Calculated properties

Q: What does r²SCAN give for KScO2 (R-3m)?
A: The size of the Sc NMR quadrupolar coupling C_Q is 16.4 MHz, the highest Sc NQR frequency is 3.51 MHz, the main component V_zz of the EFG tensor at O is -0.132 ×10²¹ V/m², the η_Q(O) is 0.00, the size of the O NMR quadrupolar coupling C_Q is 0.082 MHz and the highest O NQR frequency is 0.025 MHz.

Task: estimate the r²SCAN result for trigonal Ga2 Mg1 Ni2 (P-3m1).
Answer: size of the Ga NMR quadrupolar coupling C_Q 40.3 MHz and highest Ga NQR frequency 20.2 MHz